{"formula": "reaction of adsorbed RhCl with adsorbed H to give adsorbed Rh and adsorbed HCl on the (100) surface of rhodium", "xc": "harmonic transition-state theory on optB88-vdW//rev-vdW-DF2", "remark": "the same calculation in rev-vdW-DF2 missed its lab check on barriers; freeing the products takes more than this barrier; no saddle, and the path may rise further; a reactant or product has no intact minimum", "log10 of the forward rate constant in s⁻¹ (200 °C, per site at unit coverages)": -1.2, "log10 of the forward rate constant in s⁻¹ (300 °C, per site at unit coverages)": 1.5, "log10 of the forward rate constant in s⁻¹ (400 °C, per site at unit coverages)": 3.5}
{"formula": "CH3CH2I(ads) → C2H5(ads) + I(ads) on Ru(0001) at a CO precoverage of 9.8 nm⁻²", "case": "1.02 nm² surface supercell", "xc": "harmonic transition-state theory on rev-vdW-DF2", "remark": "this method missed its lab check on clean surfaces' barriers", "log10 of the forward rate constant in s⁻¹ (200 °C)": 5.6, "log10 of the forward rate constant in s⁻¹ (300 °C)": 6.8, "log10 of the forward rate constant in s⁻¹ (400 °C)": 7.7, "log10 of the backward rate constant in s⁻¹ (300 °C, per site at unit coverages)": 1.2}